Gd5O4(TeO3)2Cl3 (#12) | r2SCAN shifted to the HSE06 gap | refractive index at 589 nm (at 20° from c): 1.96 | refractive index at 589 nm (along b): 2.01 | refractive index at 589 nm (at 20° from a): 2.06
potassium pentadecaphosphide (KP15) (#2) | r2SCAN+rVV10 shifted to the HSE06 gap | refractive index at 589 nm (at 48° from a): 2.91 | refractive index at 589 nm (at 34° from c): 3.07 | refractive index at 589 nm (at 44° from b): 3.49